{"compound": "ordered Ta0.5Nb0.5Mo", "space_group": "P4/mmm", "method": "HSE06 hybrid DFT", "remark": "doubtful: it includes the strain energy of another functional's geometry", "ΔH_f [eV per atom]": -0.17}
{"compound": "ordered Ba0.5Ca0.5Te2", "space_group": "P4/nbm", "method": "r2SCAN meta-GGA", "ΔH_f [eV per atom]": -1.32}